Computed values

Calculations on a Cs3I4Tl(111) slab (Im-3m) with r²SCAN+rVV10 yield a specific surface energy of 0.2 J/m^2.
With r²SCAN+rVV10, we obtain for the (10-11) surface of Dy9H11S8 (R-3m) (another cut) (remark: may be polar) a specific surface energy of 1.5 J/m^2.
With r2SCAN meta-GGA, we obtain for an Al3Sr2(011) slab (Fdd2) a specific surface energy of 0.7 J/m^2.
Calculations on the (31-1) surface of trifluoramine oxide (NOF3) (Cc) with r²SCAN+rVV10 yield a specific surface energy of 0.1 J/m^2.
With r2SCAN meta-GGA, we obtain for a BeGeN2(320) slab (Pna21) (remark: may be polar) a specific surface energy of 2.4 J/m^2.
Calculations on a FK2Na5(01-14) slab (P-3m1) with r2SCAN meta-GGA yield a specific surface energy of 0.2 J/m^2.
Calculations on a CCr3N2(102) slab (P4/mmm) with r2SCAN meta-GGA yield a specific surface energy of 1.9 J/m^2.
With r2SCAN meta-GGA, we obtain for a Dy2MgN6Ta2W(010) slab (Cmcm) a specific surface energy of 2.2 J/m^2.